Compound & Symmetry & Case & Method & Remark & Result \\
\hline
Ca$_5$MnP$_4$ (010) & Cm & 8.1 Å film & GGA-PBEsol & not the ground state & surface formation energy 1.07 J m-2 \\
Mg3Y3Au2Al & P31m & Pb substituting for Mg, 1 in 9 & r²SCAN & - & average distance from the dopant site to its 12 nearest neighbors 3.265 Å; volume change per atom 0.247 % \\
wurtzite beryllia & P6$_3$mc & Sb substitutional on Be (Sb$_{Be}$), 1 in 24 & r²SCAN & - & substitution energy 12.06 eV \\
BeZn3Se4 & R3m & (11-20) surface, 3.9 Å film & GGA-PBEsol & - & ionization energy 5.94 eV \\
Pd$_6$Ag$_2$Cu$_3$ & R$\bar{3}$m & - & r2SCAN+D3(BJ)-ATM & - & DOS within ~0.4 eV of E$_F$ 0.679 states/eV per atom \\
Ba$_2$YS$_3$ & - & (010)-cut slab, about 13 Å thick (on the ordered crystal's own axes), with Se for the outermost S & r²SCAN & - & DOS within ~0.2 eV of E$_F$ 0.386 states/eV per atom \\
Sr$_3$Mg$_2$Au$_3$Sn & Amm2 & - & r2SCAN+D3(BJ)+SOC & doubtful: it includes the strain energy of another functional's geometry & heat of formation -0.68 eV/atom \\
Mg$_2$PbS$_3$ & - & (11$\bar{2}$0)-cut slab, about 8 Å thick (on the ordered crystal's own axes) & r²SCAN & - & theoretical minimum direct energy gap 2.022 eV \\
La$_2$Pd$_3$AgP$_4$ & C222 & Cu substitutional on Pd (Cu$_{Pd}$) (4-fold site), 1 in 9 & GGA-PBEsol & - & substitution energy 0.84 eV \\
Cs$_2$Mn$_3$Te$_4$ & Ibam & neutral Te monovacancy (V$_{Te}$), 36-atom cell, from the pure elements & r²SCAN & not the ground state & formation energy E$_f$ 3.38 eV \\
FePt$_2$ (001) & I4$_1$/amd & 23.0 Å film & HSE & doubtful: the cells may be in different spin or electronic states, so their differences needn't come from the stated change & DOS within ~0.2 eV of E$_F$ 0.350 states/eV per atom; near-E$_F$ spin polarization -18.24 %; maximum local spin moment 3.778 μ_B \\
Cs2Zn7CdP2As4 & Fmm2 & - & GGA-PBEsol & - & theoretical E$_{gap}$ 0.00 eV \\